First-principles data

With PET-OMat-S (machine-learned potential), we obtain for a phosphorus substitutional on sulfur (P_S) in WC-type HfS in P-6m2 (1 out of 18) a substitution energy of 0.29 eV.

Calculations on Ti2PtCuAl2 in P-6m2 with DFT-r2SCAN yield a volume of 14.9 Å³ per atom.